Calculated properties

monoclinic C12H6N2S4 (#14)
functional: r²SCAN+rVV10 shifted to the HSE06 gap
long-wavelength refractive index: 2.17
ion-clamped dielectric constant: 4.72
589 nm refractive index: 2.62
Δn (long-wavelength limit): 0.667
double refraction for 589 nm light: 1.177
absorption threshold for vertical transitions at α = 1 μm⁻¹: 2.44 eV

rhombohedral Ba2AlTaS6 (#166)
functional: r²SCAN shifted to the HSE06 gap
long-wavelength refractive index: 2.87
ion-clamped dielectric constant: 8.26
589 nm refractive index: 3.83
Δn (long-wavelength limit): 0.151
double refraction for 589 nm light: 0.505
absorption threshold for vertical transitions at α = 1 μm⁻¹: 1.83 eV